| compound | case | functional | remark | result |
|---|---|---|---|---|
| SiCl$_{2}$I$_{2}$* → SiClI$_{2}$* + Cl* on the Si/Ti-terminated C54-TiSi$_{2}$(131) surface (lattice parameters a < b < c) | - | r²SCAN+rVV10//rev-vdW-DF2 | the same calculation in rev-vdW-DF2 missed its lab check; it probably has a faster way to split | TS energy vs. gas-phase reactant -2.50 eV |
| reaction H2O* → OH* + H* on Si-terminated CoSi2(111) precovered with 5.4 SiCl per nm² | 1.12 nm² surface supercell | RPBE//rev-vdW-DF2 | any barrier to entering the layer is left out | TS energy vs. gas-phase reactant 0.44 eV |
| the reaction Ti(C6H6)2* → Ti(cyclo[CCHCHCHCHCH])(C6H6)* + H* on Al-terminated Al3Ti(110) | - | RPBE//rev-vdW-DF2 | the barrier may be too low, as DFT didn't follow the whole path | TS energy vs. gas-phase reactant 1.02 eV |
| the reaction MoOCl4* → MoCl4* + O* on Mo(111) | - | RPBE//rev-vdW-DF2 | it probably has a faster way to split; only an estimate, as no saddle converged; a reactant or product has no intact minimum | TS energy vs. gas-phase reactant -4.23 eV |
| Al(CH$_{3}$CH(CH$_{2}$)CH$_{3}$)2Cl → Al(CH$_{3}$CH(CH$_{2}$)CH$_{3}$)Cl + CH$_{3}$CH(CH$_{2}$)CH$_{3}$ (all species adsorbed, Al$_{3}$Ta(110), Al termination) | - | rev-vdW-DF2 | this method missed its lab check; the top lies below the separated reactants or products | TS energy vs. gas-phase reactant -1.63 eV |
| Si$_{2}$H$_{6}$(ads) → SiH$_{3}$SiH$_{2}$(ads) + H(ads) on Ru(0001) at a Si precoverage of 11.8 nm⁻² | 1.02 nm² surface supercell | RPBE//rev-vdW-DF2 | the layer has a lower arrangement that the search missed | TS energy vs. gas-phase reactant 0.49 eV |
| reaction Al(CH3CH(CH2)CH3)2(CH2CHCH2)* → Al(CH3CH(CH2)CH3)(CH2CHCH2)* + CH3CH(CH2)CH3* on Al/Ni-terminated NiAl(110) | - | RPBE//rev-vdW-DF2 | the barrier may be far too high, as the path may not begin at the reactant's lowest pose | TS energy vs. gas-phase reactant 0.77 eV |
| the reaction Cu(hfac)(vtms)* → Cu(CF3C(O)CC(CF3)O)(vtms)* + H* on Al-terminated θ-CuAl2(001) precovered with 5.5 CH3 per nm² | 1.83 nm² cell, hfac: hexafluoroacetylacetonate, vtms: vinyltrimethylsilane, SiC5H12 | RPBE//rev-vdW-DF2 | the surface itself rearranges; the layer rearranges into a higher form than its reference, and a lower one may exist | TS energy vs. gas-phase reactant 3.54 eV; ΔΔE_TS (covered − clean, each vs. gas phase) 2.62 eV |
| reaction Ir(MeCp)(cod)* → Ir(cyclo[CCH2CH2CHCHCH2CH2CH])(MeCp)* + H* on Ir(111) precovered with 1.2 (MeCp) per nm² | 1.61 nm² cell, cod: 1,5-cyclooctadiene | rev-vdW-DF2 | this method missed its lab check on clean surfaces' barriers; the barrier may be too high, as the path starts above the reactants' lowest state; any barrier to entering the layer is left out | TS energy vs. gas-phase reactant -0.39 eV |
| SiI$_{3}$OC(CH$_{3}$)(CHC(CH$_{3}$)(O))* → acac* + SiI$_{3}$* on the Ru/Si-terminated (110) surface of CsCl-type RuSi | acac: acetylacetonate | r²SCAN+rVV10//rev-vdW-DF2 | the same calculation in rev-vdW-DF2 missed its lab check; it probably has a faster way to split; only an estimate, as no saddle converged | TS energy vs. gas-phase reactant -1.12 eV |
| Cu(acac)2 → Cu(CH$_{3}$C(O)CHC(CH$_{2}$)O)(acac) + H (all species adsorbed on Cu(111)) | acac: acetylacetonate | RPBE//rev-vdW-DF2 | - | TS energy vs. gas-phase reactant 2.47 eV |
| the reaction SiBr4* → SiBr3* + Br* on Si-terminated TaSi2(10-12) | - | RPBE//rev-vdW-DF2 | - | TS energy vs. gas-phase reactant 0.84 eV |
| the reaction Al(C2H5)3* → Al(C2H5)2* + C2H5* on Al-terminated RuAl(100) precovered with 4.7 C2H5 per nm² | 1.07 nm² cell | RPBE//rev-vdW-DF2 | the barrier may be too high, as the path starts above the reactants' lowest state; the layer rearranges into a higher form than its reference, and a lower one may exist | TS energy vs. gas-phase reactant 3.48 eV |
| the reaction Rh(acac)(cod)* → Rh(cyclo[CH2CH2CHCHCH2CHCHCH])(acac)* + H* on Rh(111) precovered with 3.8 NH per nm² | 1.57 nm² cell, acac: acetylacetonate, cod: 1,5-cyclooctadiene | r²SCAN+rVV10//rev-vdW-DF2 | the same calculation in rev-vdW-DF2 missed its lab check on clean surfaces' barriers; any barrier to entering the layer is left out; the slab's lower magnetic state isn't used | TS energy vs. gas-phase reactant -1.75 eV |
| AlH$_{2}$I(ads) → AlH$_{2}$(ads) + I(ads) on IrAl(110) with mixed Al/Ir termination | - | optB88-vdW//rev-vdW-DF2 | the same calculation in rev-vdW-DF2 missed its lab check; the barrier may be far too high, as the path may not begin at the reactant's lowest pose; the saddle is mainly another motion than the bond's breaking | TS energy vs. gas-phase reactant -2.91 eV |
| dissociation of SiH$_{3}$OC(CH$_{3}$)(CHC(CH$_{3}$)(O))* into acac* and SiH$_{3}$* on Si-terminated NiSi$_{2}$(111) | acac: acetylacetonate | rev-vdW-DF2 | this method missed its lab check | TS energy vs. gas-phase reactant -0.86 eV |